Computed values

At the PBEsol level, the (100) surface of PuOs2Si2 (I4/mmm) (4.1 Å film) shows a calculated energy band gap of 0.00 eV.